We ran r²SCAN on cubic RuPdAs (space group F-43m) and found that its lattice constant a is 5.747 Å, its density is 9.884 g/cm³, its mean distance to the nearest neighbour is 2.488 Å and its mean distance from As to its 8 nearest neighbours is 2.488 Å.

When the (11-20) surface of YZrPSe (space group R3m) (5.7 Å film) is calculated with LDA, the work function is 3.7 eV.

When orthorhombic ZrMnZn2Cu2 (space group Imm2) is calculated with PET-OMat-S (machine-learned potential), the shear modulus (Hill average) is 56.08 GPa, the Young's modulus (Hill average) is 142.8 GPa, the highest zone-centre vibration of the computed cell is 319.6 cm⁻¹, the energy of mixing from ZrMnZn4 and ZrMnCu4 in the F-43m structure is -35.24 meV/atom, the Poisson's ratio (Hill average) is 0.273 and the longitudinal speed of sound in a polycrystal is 4.826 km/s.

When monoclinic ZrVTe4 (space group P2/m) is calculated with rVV10, the bulk modulus is 33 GPa.

We ran HSE06 on triclinic ordered Cu2GeSe0.5S2.5 (space group P1) and found that its theoretical band gap is 1.2 eV.

When a tantalum-on-niobium substitution in orthorhombic Hf2ZrNbN4 (space group Pmm2) (1 in 4) is calculated with r²SCAN+SOC, the density of states within about 0.4 eV of the Fermi level is 0.316 states/eV per atom.

We ran PBEsol+DMFT on orthorhombic MnZn2N3 (100) (space group Cmc21) (14.1 Å film) (remark: not the ground state) and found that its theoretical band gap is 0.0 eV.

When rhombohedral BaMgAu2 (11-20) (space group R-3m) (14.1 Å film) is calculated with BEEF-vdW, the work function is 3.4 eV.

We ran WC on tetragonal La2Sb (100) (space group I4/mmm) (4.6 Å film) and found that its density of states within about 0.2 eV of the Fermi level is 1.859 states/eV per atom.

When a neutral vacancy on the indium sublattice (7-fold site) in monoclinic Ba3Mg2In7 (space group C2/m) (36-atom cell, from the pure elements) is calculated with SevenNet-0 (machine-learned potential), the formation energy is 0.6 eV.

We ran r²SCAN on a fluorine-on-oxygen substitution in orthorhombic La5Sn3O (space group Fmmm) (1 in 4) and found that its density of states within about 0.4 eV of the Fermi level is 0.785 states/eV per atom.

We ran r²SCAN+rVV10 on tetragonal BaMnGa3 (space group P4/mmm) and found that its largest spin moment on one atom is 2.559 μB.

When the (110) surface of TiNiSb (space group F-43m) (6.2 Å film) is calculated with HSE06 (remark: doubtful: it includes the strain energy of another functional's geometry), the surface energy is 1.3 J/m2.

We ran PBEsol on tetragonal Mn2CoAl (110) (space group P4mm) (8.0 Å film) (remark: doubtful) and found that its surface energy is 2.5 J/m2.

When a ruthenium-on-antimony substitution in permingeatite (Cu3SbSe4) (1 in 4) is calculated with PBEsol, the density of states within about 0.4 eV of the Fermi level is 0.424 states/eV per atom.

When a (100) film of RhNi3 (about 8 Å thick ({0001} on the underlying hexagonal axes), with Co for the outermost Ni) is calculated with r²SCAN, the work function is 5.0 eV.

We ran r²SCAN on L10 VRh (101) (8.7 Å film) and found that its density of states within about 0.2 eV of the Fermi level is 1.113 states/eV per atom.

We ran HSE06 on tetragonal VPd2Zn (110) (space group P4/mmm) (3.9 Å film) (remark: doubtful: it includes the strain energy of another functional's geometry) and found that its surface energy is 1.8 J/m2.

When Ca2Cu3Zn (space group P63/mmc) is calculated with MACE-MPA-0 (machine-learned potential), the formation energy is -0.2 eV/atom.

We ran CAM-B3LYP on La5Ru3Ga2 (space group I213) (remark: doubtful) and found that its theoretical widest gap near the Fermi level is 1.968 eV and its theoretical gap between filled and empty levels is 1.968 eV.

When hexagonal Hf6VAs2 (10-10) (space group P-62m) (12.7 Å film) is calculated with HSE06, the density of states within about 0.2 eV of the Fermi level is 0.554 states/eV per atom.

We ran HSE06 on a calcium-on-barium substitution in tetragonal BaLa2ZnO5 (space group I4/mcm) (1 in 4) and found that its lattice constant a is 6.884 Å, its lattice constant c is 11.57 Å, its mean distance from the doped site to its 10 nearest neighbours is 2.933 Å and its change in volume per atom is -0.386 %.

When the (110) surface of Hf2ZrC3 (space group I4/mmm) (4.6 Å film) is calculated with HSE06, the density of states within about 0.2 eV of the Fermi level is 0.050 states/eV per atom.

We ran PBEsol on Hg substituting for Ga (site 1 of 5) in Ga5AlP3As3 (space group P3m1) (1 in 15) and found that its substitution energy is 1.5 eV.

We ran r²SCAN+rVV10 on orthorhombic La2YLuO4Te2 (space group Amm2) and found that its volume is 20 Å³/atom.

When cubic YRuRhSn (110) (space group F-43m) (6.9 Å film) is calculated with LDA, the density of states within about 0.2 eV of the Fermi level is 0.592 states/eV per atom.

When Heusler GdAu2In is calculated with PBEsol+SOC, the density of states within about 0.2 eV of the Fermi level is 0.482 states/eV per atom, the largest spin moment on one atom is 6.752 μB and the largest orbital moment on one atom, in size is 0.054 μB.

When a nitrogen-on-carbon substitution in hexagonal Ti3PtC2 (space group P63/mmc) (1 in 16) is calculated with r²SCAN+D3(BJ)+SOC, the density of states within about 0.4 eV of the Fermi level is 0.507 states/eV per atom.

When a neutral vacancy on the antimony sublattice (site 2 of 3) in monoclinic ordered Ga0.25Al0.75As0.625Sb0.375 (space group Cm) (48-atom cell) is calculated with HSE12 (remark: doubtful: the moment doesn't fit the electron count, so bands are partly filled on this k-mesh), the theoretical gap between filled and empty levels is 0.000 eV, the net spin moment of the cell is 0.500 μB and the largest spin moment on one atom is 0.116 μB.

When neutral gallium on the nitrogen site in hexagonal Zr4GaPN2 (space group P-6m2) (32-atom cell, from the pure elements) is calculated with HSE06 (remark: doubtful: it includes the strain energy of another functional's geometry), the formation energy is 5.0 eV.

When tetragonal Sc4FeCo3 (100) (space group I4/mmm) (6.5 Å film) is calculated with r²SCAN+rVV10, the work function is 4.2 eV.

We ran N12 on cubic calcium nitride fluoride (001) (space group Fd-3m) (12.3 Å film) (remark: doubtful: it includes the strain energy of another functional's geometry) and found that its surface energy is 0.6 J/m2.